Computed values

With r2SCAN, we obtain for In2B2N3As (space group P-6m2, no. 187) a density of states within about 0.2 eV of the Fermi level of 0.275 states/eV per atom.